DFT results

RPBE + a Boltzmann size-effect model run on L12 PdCu3 (Pm-3m), averaged over orientations, single crystal with fully diffuse surfaces (remark: not checked against measurements; its bulk resistivity comes from a calculation that missed its lab check) finished: square-wire resistivity at 295 K (5 nm wide) = 20.5 μΩ cm, square-wire resistivity at 295 K (10 nm wide) = 12.0 μΩ cm, square-wire resistivity at 295 K (20 nm wide) = 7.61 μΩ cm, square-wire resistivity at 295 K (50 nm wide) = 4.93 μΩ cm
r²SCAN with half a core hole run on low-density non-crystalline InGaZnO₄ (mass density 4.75 g/cm³), O atom (neighbours Zn at 1.85 Å (which has 3 O), Zn at 1.91 Å (4 O), In at 2.08 Å (6 O)), defect-free, melt-quenched sample 2, broadened by 1 eV, energy scale aligned to the experimental peak of ZnO (remark: not checked against measurements; a learned potential made the glass) finished: peak cross-section of the O K-edge absorption (1st of 3 peaks) = 0.91 Mb, peak cross-section of the O K-edge absorption (2nd of 3 peaks) = 1.09 Mb, peak cross-section of the O K-edge absorption (3rd of 3 peaks) = 0.77 Mb